First-principles data

CuMgPtO<sub>4</sub> (#74) was studied in r2SCAN+U, where its ⟨V<sub>Bader</sub>⟩(Cu) equals 11.6 Å^3, its ⟨V<sub>Bader</sub>⟩(Mg) equals 4.5 Å^3, its ⟨V<sub>Bader</sub>⟩(Pt) equals 12.3 Å^3 and its ⟨V<sub>Bader</sub>⟩(O) equals 12.3 Å^3.